Calculated properties

Sc2Zr3Al3 (space group Pm) by r2SCAN meta-GGA → largest spin moment within a sphere 0.63 μB